Task: estimate the r2SCAN+rVV10 result for a surface C atom (bonded to 3 C, and to Si of the adsorbate; 0.1 Å above the adsorbate-free surface's top heavy atom) beside the adsorbed product of the step C-H* + SiMe3(NMe2) → C-SiMe3* + HNMe2 on diamond(111), with one H on each top C atom (coverage 1.14 per nm²) (remark: the product may have lower forms).
Answer: bond length d(C-C) 1.56 Å and C–Si bond length to the adsorbate 2.06 Å

Task: estimate the RPBE at r2SCAN's lattice result for a C–C defect pair (C_O–C_O) in alpha-Al2O3 [No. 167] (charge +1, C1 symmetry).
Answer: C-C bond distance at the defect site 1.338 Å

Task: estimate the RPBE at r2SCAN's lattice result for a C–C defect pair (C_O–C_O) in ferroelectric orthorhombic HfO2 (charge -1, at a 4-fold site of O, C1 symmetry).
Answer: C-C bond distance at the defect site 1.481 Å